{"formula": "CaLaBi6", "sg": "#123", "case": "bismuth-site silicon (next to 8 Bi and 4 Ca), 1-in-24 replacement", "xc": "DFT-PBEsol", "DOS near E_F (about ±0.4 eV) [states/eV per atom]": 0.567}